Calculations on CuBi<sub>4</sub>Te<sub>7</sub> (copper bismuth telluride) (space group P-3m1, trigonal) with PBEsol+D3(BJ) yield a DOS within ~0.4 eV of E<sub>F</sub> of 0.435 states/eV per atom.